{"formula": "a free-standing (101) film of 8 cation layers cut from tetragonal (P42/nmc) ZrO2", "case": "indexed on a 3.6 × 3.6 × 5.2 Å cell, with 4 × (O replaced by 2 F) on each face per 45 Å² cell", "xc": "r²SCAN+rVV10", "remark": "not checked against measurements; it may have no barrier to the lower form; only metastable", "tensile (+) or compressive (−) surface stress along the cell's 7.19 Å axis [N/m]": -1.82, "surface stress ⊥ 7.19 Å cell edge (+ tensile, − compressive) [N/m]": -0.47, "magnitude of the surface shear stress along the 7.19 Å cell edge [N/m]": 0.10}